r2SCAN gives the ZrO2/crystalline HfTa interface, with 7 interfacial O atoms per nm² (remark: a learned potential made the glass; this method failed its lab check) an effective work function of the metal on the dielectric of 3.536 eV. r2SCAN predicts that the ZrO2/Pd3Ir interface (remark: a learned potential made the glass; this method failed a lab check: effective work function on HfO₂) has an effective work function of the metal on the dielectric of 4.812 eV. r2SCAN predicts that the Al2O3/crystalline Ta3TiN4 interface, with 4.5 interfacial O atoms per nm² (remark: a learned potential made the glass; this method failed its lab check) has an effective work function of the metal on the dielectric of 4.595 eV. r2SCAN predicts that the HfSiO4/largely disordered IrLa interface, with 2 interfacial O atoms per nm² (remark: a learned potential made the glass; this method failed its lab check) has an effective work function of the metal on the dielectric of 3.708 eV. r2SCAN gives the Al2O3/crystalline Ta3ScC4 interface, with 2 interfacial O atoms per nm² (remark: a learned potential made the glass; this method failed its lab check) an effective work function of the metal on the dielectric of 5.380 eV. r2SCAN gives crystalline Ni3Cu on amorphous Al2O3 with 7 O/nm² between them (remark: a learned potential made the glass; this method failed its lab check) an effective work function of the metal on the dielectric of 6.395 eV. r2SCAN gives the Al2O3/crystalline TiZrC2 interface, with 4.5 interfacial O atoms per nm² (remark: a learned potential made the glass; this method failed its lab check) an effective work function of the metal on the dielectric of 3.621 eV. r2SCAN gives the ZrO2/crystalline AuNb interface (remark: a learned potential made the glass; this method failed its lab check) an effective work function of the metal on the dielectric of 3.774 eV. r2SCAN predicts that the HfO2/Ag3Mo interface (remark: a learned potential made the glass; this method failed a lab check: effective work function on HfO₂) has an effective work function of the metal on the dielectric of 4.021 eV. r2SCAN gives the HfO2/Cr3Mo interface (remark: a learned potential made the glass; this method failed a lab check: effective work function on HfO₂) an effective work function of the metal on the dielectric of 3.912 eV. r2SCAN predicts that the HfO2/IrMo interface (remark: a learned potential made the glass; this method failed a lab check: effective work function on HfO₂) has an effective work function of the metal on the dielectric of 4.232 eV. r2SCAN gives the ZrO2/crystalline Ta3Ir interface, with 7 interfacial O atoms per nm² (remark: a learned potential made the glass; this method failed its lab check) an effective work function of the metal on the dielectric of 4.096 eV. r2SCAN predicts that the ZrO2/crystalline W3Ag interface, with 4.5 interfacial O atoms per nm² (remark: a learned potential made the glass; this method failed its lab check) has an effective work function of the metal on the dielectric of 4.421 eV. r2SCAN gives the HfO2/largely disordered PtZr interface, with 4.5 interfacial O atoms per nm² (remark: a learned potential made the glass; this method failed its lab check) an effective work function of the metal on the dielectric of 3.960 eV. r2SCAN predicts that the Al2O3/largely disordered Sc3Ti interface, with 2 interfacial O atoms per nm² (remark: a learned potential made the glass; this method failed its lab check) has an effective work function of the metal on the dielectric of 3.068 eV. r2SCAN predicts that the Al2O3/crystalline Ta3Tl interface (remark: a learned potential made the glass; this method failed its lab check) has an effective work function of the metal on the dielectric of 4.174 eV.